{"compound": "HfSn2S4", "space_group": "Pnma", "method": "DFT-HSE06", "smallest vertical energy difference, up to 5 eV, between the electron band and the next band near the conduction band edge in HSE06 [eV]": 0.00, "HSE06-calculated limited DOS effective mass of electrons [m0]": 0.93}
{"compound": "HgAsP", "space_group": "P41212", "method": "DFT-HSE06", "calculated smallest direct band-gap energy Eg,dir [eV]": 1.03}
{"compound": "Y2Pt2O7", "space_group": "Fd-3m", "method": "DFT-r2SCAN", "magnetic moment per atom [μ_B/atom]": 0.00}
{"compound": "K2GaAlSn4", "space_group": "Cc", "method": "DFT-HSE06", "calculated smallest direct band-gap energy Eg,dir [eV]": 1.05}
{"compound": "UW4C4", "space_group": "I4/m", "method": "DFT-r2SCAN", "bulk modulus B0 [GPa]": 227}
{"compound": "Rb6MnInO6", "space_group": "P21", "method": "r2SCAN+U", "density [g cm⁻³]": 4.33, "ΔE vs. competing phases [meV/atom]": 15}
{"compound": "Ba3MgCd5As6", "space_group": "P31m", "method": "HSE06 with spin-orbit coupling where it matters, averaged at 300 K, over all directions", "average effective mass of holes with the HSE06 hybrid functional [m0]": 0.33}
{"compound": "TlCuO", "space_group": "C2/m", "method": "r2SCAN+U", "volume per atom [Å^3/atom]": 20.6}
{"compound": "CsZnTh2SbTe4", "space_group": "I4/mcm", "method": "DFT-r2SCAN", "magnetic moment per atom [μ_B/atom]": 0.00}
{"compound": "CoRhIrS4", "space_group": "Imma", "method": "r2SCAN+rVV10", "volume per atom [Å^3/atom]": 16.9}
{"compound": "In2GaS4", "space_group": "Fd-3m", "system": "spin-orbit: if heavy", "method": "anisotropic Eliashberg theory in r2SCAN", "Tc (anisotropic Eliashberg, r2SCAN, any SOC correction included) [K]": 4.7}
{"compound": "LiAl4O5(OH)3", "space_group": "P21/m", "method": "DFT-r2SCAN", "formation enthalpy [eV per atom]": -2.59}